crystal  space group  case  method  result  experiment
silicon dioxide (SiO₂)  P6₃22, no. 182  -  PBE  ΔHf -2.78 eV per atom  SiO2 (cristobalite): formation enthalpy -909.5 kJ/mol, or -3.142 eV/atom (298 K)
InGa6AlN8  Pm  +1% biaxial strain in the (010) plane  r2SCAN  calculated smallest valence-to-conduction band gap at the same k-point 1.746 eV  -